First-principles data

crystal & case & method & remark & result \\
\hline
gaseous GeOF2 & name: difluorooxogermanium & r²SCAN-D4//ωB97X-D3(BJ) & this method's mean absolute error is over its lab check's limit & vertical ionisation energy (VIE) 11.83 eV \\
gaseous ClF4 & name: chlorine tetrafluoride & ωB97M-V//ωB97X-D3(BJ) & not checked against measurements & vertical ionisation energy (VIE) 12.65 eV; adiabatic ionization energy (AIE) 10.97 eV; vertical first electron affinity 3.84 eV; electron affinity (adiabatic) 5.29 eV; anion VDE 6.21 eV \\
gaseous Co(NMe2) & name: (dimethylamido)cobalt & B2GP-PLYP-D3(BJ)//ωB97X-D3(BJ) & not checked against measurements; a ground state's spin is unsure; not a one-electron transition, so may not be a spectrum's first strong band & vertical ionisation energy (VIE) 6.21 eV \\
gaseous RuHCl3 & name: trichlorohydridoruthenium & PBE0-D3(BJ)//ωB97X-D3(BJ) & not checked against measurements; a ground state's spin is unsure & vertical ionisation energy (VIE) 9.42 eV; adiabatic ionisation energy to the rearranged cation 9.41 eV; vertical first electron affinity 2.69 eV; electron affinity (adiabatic) 3.31 eV; anion VDE 3.51 eV \\
gaseous HfCl3(dmp) & name: trichloro(3-dimethylaminopropyl)hafnium & B2GP-PLYP-D3(BJ)//ωB97X-D3(BJ) & not checked against measurements & vertical ionisation energy (VIE) 9.19 eV; adiabatic ionization energy (AIE) 7.92 eV; electron affinity (adiabatic) 0.23 eV; anion VDE 0.90 eV \\
gaseous GaH2Cl & name: chlorodihydridogallium & CCSD(T)//ωB97X-D3(BJ) & - & vertical ionisation energy (VIE) 11.10 eV \\
gaseous SiH2(NH2)2 & name: diaminosilane & PBE0-D3(BJ)//ωB97X-D3(BJ) & not checked against measurements & vertical ionisation energy (VIE) 9.32 eV; adiabatic ionization energy (AIE) 8.78 eV \\
gaseous ReO2F2 & name: difluorodioxorhenium & PBE0-D3(BJ)//ωB97X-D3(BJ) & not checked against measurements & vertical ionisation energy (VIE) 10.25 eV; adiabatic ionization energy (AIE) 9.31 eV; vertical first electron affinity 2.02 eV; electron affinity (adiabatic) 2.55 eV; anion VDE 3.44 eV \\